DFT results

When MgAc2O4 (space group I4/mmm) is calculated with HISS, the calculated band gap is 4.51 eV.
We ran HSE12s on the (110) surface of SrY4In5 (space group P4/mmm) (10.6 Å film) and found that its calculated band gap is 0.00 eV.
We ran r²SCAN on the (010) surface of Sc6ZnAl5 (space group Cmmm) (7.1 Å film) and found that its calculated band gap is 0.00 eV.
When a sheet of LiSO3F (space group C2/m) (1 layer) is calculated with LDA, the calculated band gap is 6.26 eV.